clean Mo(110), band of the Mo-C stretch of C bonded to three Mo and O (one mode per cell) at the reacting site after the step CoCp(CO)2 → Co(C5H5)(CO)* + CO*, in-plane cell area of 1.1 nm² by rev-vdW-DF2 (remark: such values missed their lab check in r2SCAN+rVV10; the product may have lower forms) -> ν̃_harm 387 1/cm
clean W(110), band of the W-O stretch of O bonded to Mo and three W (mixed with the Mo-O stretch of O bonded to Mo and three W; the highest in wavenumber of 3 such; one mode per cell) at the reacting site after the step MoO2Cl* → MoO2* + Cl* (earlier: MoO2Cl2 dissociates at its bond to Cl), in-plane cell area of 1.1 nm² by rev-vdW-DF2 (remark: such values missed their lab check in r2SCAN+rVV10; other bonds also changed, which the equation doesn't show; the product may have lower forms) -> ν̃_harm 506 1/cm
hydroxylated monoclinic ZrO2(-111), with 4.5 bridging OH per nm², band of the Zr-O stretch of O bonded to Mo and three Zr (mixed with the Mo-O stretch of O bonded to Mo and three Zr; Zr-O stretch of O bonded to Mo and Zr; one mode per cell) at the reacting site after the step O-H* + MoO2Cl2 → O-MoO2Cl* + HCl, 1.3 nm² cell by rev-vdW-DF2 (remark: such values missed their lab check in r2SCAN+rVV10; the product may have lower forms; less sure, as it couples to atoms that were held) -> ν̃_harm 509 1/cm
clean Ru(0001), band of the skeletal bend at C bonded to O and Ru (mixed with the skeletal bend at Ru bonded to C and 9 Ru; 2 modes per cell) at the reacting site after the step CoCp(CO)2 → Co(C5H5)(CO)* + CO*, in-plane cell area of 1.0 nm² by rev-vdW-DF2 (remark: such values missed their lab check in r2SCAN+rVV10; the product may have lower forms) -> intensity-weighted mean harmonic frequency 412 1/cm
α-Al2O3(0001) surface without adsorbates, band of the Si-O stretch of O bonded to three Al and Si (mixed with the symmetric Al-O stretch of O bonded to three Al and Si; one mode per cell) at the reacting site after the step SiMe2(NMe2)2 → SiMe2(NMe2)* + NMe2*, in-plane cell area of 1.4 nm² by GGA-PBEsol (remark: such values missed their lab check in r2SCAN+rVV10; other bonds also changed, which the equation doesn't show; the product may have lower forms) -> ν̃_harm 758 1/cm
β-Si3N4(0001) with 6.0 NH2/nm² and 6.0 NH/nm², band of the Si-N stretch of NH2 bonded to Si (mixed with the motion of the slab's own bonds; 4 modes per cell) at the reacting site before the step N-H* + HfCl4 → N-HfCl3* + HCl, in-plane cell area of 1.5 nm² by GGA-PBEsol (remark: such values missed their lab check in r2SCAN+rVV10) -> intensity-weighted mean harmonic frequency 821 1/cm
low-cristobalite SiO2(101) (single-silanol coverage: 4.9 nm⁻²), band of the Si-O stretch of O bonded to Hf and Si (mixed with the Hf-O stretch of O bonded to Hf and Si; one mode per cell) at the reacting site after the step O-HfCl3* + H2O2 → O-HfCl2(OOH)* + HCl (earlier: HfCl4 binds at O-H and loses Cl as HCl), in-plane cell area of 1.6 nm² by r²SCAN+rVV10 (remark: such values missed their lab check in r2SCAN+rVV10; the product may have lower forms) -> ν̃_harm 1021 1/cm, vibrational wavenumber in the harmonic approximation with hydrogen exchanged for deuterium 1022 1/cm
B1 magnesia, H at an interstitial site paired with substitutional Ti on the Mg site, charge 0, C3v symmetry, local vibrational mode: the highest of 2, mainly a stretch of Ti-H by PBEsol at r²SCAN's lattice -> ν_harm 2013 1/cm
3C-carborundum, H at an interstitial site paired with a C-on-Si antisite defect, 3C polytype, charge 0, C3v symmetry, local vibrational mode: the 3rd highest of 5, mostly of atoms other than the defect's H and C, degenerate, in a phonon gap by RPBE at r²SCAN's lattice (remark: its lab check passed, but had no case like this) -> ν_harm 715 1/cm
bare Ir(111), band of the antisymmetric Ir-O stretch of O bonded to three Ir (2 modes per cell) at the reacting site after the step RuO4 → RuO3* + O*, 1.0 nm² cell by rev-vdW-DF2 (remark: such values missed their lab check in r2SCAN+rVV10; the product may have lower forms) -> intensity-weighted mean harmonic frequency 351 1/cm
hexagonal lanthanum(III) oxide (P-3m1), H at an interstitial site paired with substitutional Y on the La site, charge -1, Cs symmetry, local vibrational mode: the 3rd highest of 4 by PBEsol at r²SCAN's lattice -> vibrational wavenumber in the harmonic approximation using a cell with 70 sites and a single k point 734 1/cm
HfO2 (Pca21), C on O's site next to interstitial H, charge +1, at a 3-fold site of O, C1 symmetry, local vibrational mode: the highest of 4, mainly a stretch of C-H by RPBE at r²SCAN's lattice -> ν_harm 3012 1/cm
ordered Hf0.5Zr0.5O2 (Pc), substitutional N on the O site paired with substitutional La on the Hf site, polar orthorhombic phase, Hf and Zr in alternate (001) planes, charge 0, at a 4-fold site of O, C1 symmetry, local vibrational mode: the only one, mainly a stretch of O-N by r²SCAN (remark: its lab check passed, but had no case like this; may lie within the host's longitudinal optical band) -> ν_harm 813 1/cm, harmonic LVM frequency (defect nitrogen as ¹⁵N instead of ¹⁴N) 801 1/cm, harmonic wavenumber after ¹⁶O → ¹⁸O isotopic substitution of one oxygen atom 1.52 Å from the defect's nitrogen 795 1/cm
wurtzite GaN (P63mc), B on Ga's site next to B on Ga's site, charge +1, C1 symmetry, local vibrational mode: the 3rd highest of 13 found about its light atoms, mostly of atoms other than the defect's B and B by RPBE at r²SCAN's lattice (remark: further local modes may be missing) -> ν_harm 811 1/cm
quartz-type germanium oxide, H at an interstitial site paired with H at an interstitial site, charge 0, C2 symmetry, local vibrational mode: the highest of 5, mainly a stretch of H-H by RPBE at r²SCAN's lattice -> ν_harm 4413 1/cm
hydrogen-terminated silicon (100)-(2×1) with one hydrogen atom at each end of every dimer, band of the bend of CH bonded to two C and Ru (mixed with the C-C stretch of CH bonded to two C and Ru; the 3rd highest in wavenumber of 5 such; 3 modes per cell) at the reacting site after the step Si-H* + Ru(EtCp)(dmpd) → Si-Ru(EtCp)* + Hdmpd (dmpd = 2,4-dimethylpentadienyl), in-plane cell area of 1.2 nm² by GGA-PBEsol (remark: the product may have lower forms) -> intensity-weighted mean harmonic frequency 1009 1/cm
CuAu-I ordered InGaAs2 (P-4m2), Si on Ga's site next to a vacancy of As, In and Ga in alternate (001) planes (the real alloy is mostly random), charge 0, Cs symmetry, local vibrational mode: the 2nd highest of 3 by PBEsol at r²SCAN's lattice -> vibrational wavenumber in the harmonic approximation using a cell with 64 sites and a single k point 291 1/cm
clean (100) face of germanium with p(2×2)-ordered buckled dimers, band of the symmetric C-H stretch of CH2 bonded to C and N (the higher in wavenumber of 2 such; 2 modes per cell) at the reacting site after the step Hf(NEtMe)4 → Hf(NEtMe)3* + NEtMe*, in-plane cell area of 1.3 nm² by rev-vdW-DF2 (remark: the product may have lower forms) -> intensity-weighted mean harmonic frequency 2881 1/cm
zinc-blende ZnS(110) with 1 ML of H2S (one per surface Zn), one-third dissociated into SH and H, band of the S-H stretch of hydrogen-bonded SH2 bonded to Zn (the higher in wavenumber of 2 such; one mode per cell), in-plane cell area of 1.2 nm² by GGA-PBEsol -> ν̃_harm 2075 1/cm
cubic diamond (carbon), H at an interstitial site paired with Mg on a lattice site, charge 0, Cs symmetry, local vibrational mode: the 2nd highest of 2, a bend or wag of H across its bond to C by r²SCAN (remark: may depend on the cell's size and k-points) -> ν_harm 1424 1/cm, harmonic LVM frequency ω with ¹³C instead of ¹²C at one C neighbor 1.04 Å from the defect H atom 1409 1/cm
wurtzite zinc(II) oxide (P63mc), Li at an interstitial site paired with substitutional Na on the Zn site, charge 0, Cs symmetry, local vibrational mode: the 2nd highest of 2 by r²SCAN (remark: its lab check passed, but had no case like this; the structure may be metastable in r2SCAN; may lie within the host's longitudinal optical band) -> ν_harm 602 1/cm, harmonic frequency with ⁶Li replacing ⁷Li at the defect's Li site 613 1/cm
uncovered amorphous InGaZnO4, band of the symmetric C-H stretch of CH3 bonded to Al (one mode per cell) at the reacting site after the step AlMe2* → AlMe* + Me* (earlier: AlMe3 monomer dissociates at its bond to Me), in-plane cell area of 1.2 nm² by r²SCAN+rVV10 (remark: such values missed their lab check in r2SCAN+rVV10; one small patch, and a learned potential made the glass; the product may have lower forms) -> ν̃_harm 2994 1/cm, anharmonicity-corrected wavenumber (Morse model) 2866 1/cm, vibrational wavenumber in the harmonic approximation with hydrogen exchanged for deuterium 2151 1/cm
cubic yttrium(III) oxide (Ia-3), substitutional Si on the Y site paired with substitutional Hf on the Y site, charge 0, C1 symmetry, local vibrational mode: the 3rd highest of 3 by HSE06 at r²SCAN's lattice (remark: its lab check passed, but had no case like this) -> ν_harm 710 1/cm
zinc-blende ZnTe, substitutional P on the Te site paired with substitutional Al on the Zn site, charge 0, C3v symmetry, local vibrational mode: the 3rd highest of 6 found about its light atoms, 2-fold degenerate by r²SCAN (remark: the defect has a further local mode, which wasn't calculated; further local modes may be missing) -> ν_harm 275 1/cm, vibrational wavenumber in the harmonic approximation using a cell with 64 sites and a single k point 276 1/cm